Q: What does r2SCAN+rVV10 with HSE06 band edges give for the Li2Se(110) (Fm-3m)/TiS3(001) (P21/m) heterojunction?
A: The valence band offset (film relative to the substrate) is 0.151 eV and the conduction band offset (film relative to the substrate) is 2.74 eV.

Task: estimate the HSE06 + SOC result for an InxGa1−xN (x = 0.125)/InxAl1−xN (x = 0.3125) heterostructure (substrate: In0.3125Al0.6875N(0001)) (remark: this method failed a lab check: barrier for holes).
Answer: valence band offset (first layer relative to the second layer) 0.0662 eV